First-principles data

crystal; method; remark; result
amorphous tantalum niobium yttrium oxide (Nb/(Ta+Nb+Y) = 0.3, Y/(Ta+Nb+Y) = 0.1); r2SCAN+rVV10; a learned potential made the glass; "constant-volume specific heat (harmonic approximation, 100 K) 0.149 J g⁻¹ K⁻¹; constant-volume specific heat (harmonic approximation, 150 K) 0.219 J g⁻¹ K⁻¹; constant-volume specific heat (harmonic approximation, 200 K) 0.272 J g⁻¹ K⁻¹; constant-volume specific heat (harmonic approximation, 250 K) 0.313 J g⁻¹ K⁻¹; constant-volume specific heat (harmonic approximation, 300 K) 0.343 J g⁻¹ K⁻¹; constant-volume specific heat (harmonic approximation, 400 K) 0.383 J g⁻¹ K⁻¹"
a-AlSiHfON (21.7 at.% Al, 14.6 at.% Si, 5.4 at.% Hf, 29.1 at.% O and 29.1 at.% N); r2SCAN+rVV10; "a learned potential made the glass; this method failed its lab check; its conductivities tend to be low"; 600 K thermal conductivity by the Allen-Feldman (AF) method 1.38 W/m·K
a-Se-Ge-As (25 at.% Ge and 10 at.% As, balance Se); r2SCAN+rVV10; a learned potential made the glass; "constant-volume specific heat (harmonic approximation, 100 K) 0.217 J g⁻¹ K⁻¹; constant-volume specific heat (harmonic approximation, 150 K) 0.262 J g⁻¹ K⁻¹; constant-volume specific heat (harmonic approximation, 200 K) 0.285 J g⁻¹ K⁻¹; constant-volume specific heat (harmonic approximation, 250 K) 0.298 J g⁻¹ K⁻¹; constant-volume specific heat (harmonic approximation, 300 K) 0.305 J g⁻¹ K⁻¹; constant-volume specific heat (harmonic approximation, 400 K) 0.313 J g⁻¹ K⁻¹"
amorphous hafnium magnesium oxide (Hf0.78Mg0.22O1.78); r2SCAN+rVV10; a learned potential made the glass; "constant-volume specific heat (harmonic approximation, 100 K) 0.123 J g⁻¹ K⁻¹; constant-volume specific heat (harmonic approximation, 150 K) 0.187 J g⁻¹ K⁻¹; constant-volume specific heat (harmonic approximation, 200 K) 0.238 J g⁻¹ K⁻¹; constant-volume specific heat (harmonic approximation, 250 K) 0.276 J g⁻¹ K⁻¹; constant-volume specific heat (harmonic approximation, 300 K) 0.304 J g⁻¹ K⁻¹; constant-volume specific heat (harmonic approximation, 400 K) 0.339 J g⁻¹ K⁻¹"